Simulation summary

formula	space group	system	method	remark	result
hydroxylated TiO2 (anatase) (001), 4.7 terminal OH/nm^2	-	reaction O-H* + AlMe3 → O-AlMe2* + CH4 (first ligand exchange), A = 1.28 nm² per surface cell	r2SCAN+rVV10	-	ZPE shift of the forward reaction barrier, from the adsorbed state -0.10 eV; zero-point vibrational energy (ZPVE) correction to the TS energy, relative to the separated reactants -0.02 eV; zero-point energy correction to the adsorption energy before reaction 0.08 eV
ruthenium	P63/mmc, #194	interstitial P (P_i) diffusion, fastest diffusion direction [001], 1 bar P2, dilute limit assumed, compound formation neglected	r2SCAN+rVV10 + harmonic transition-state theory on rescaled r2SCAN geometries and vibrations	not checked against measurements; the small cell strains the interstitial, raising its energy; the small cell strains the saddle, raising its energy	log10 permeability in atoms/(m·s) at 100 °C -27.6; log10 permeability in atoms/(m·s) at 400 °C -7.6; log10 permeability in atoms/(m·s) at 800 °C 1.8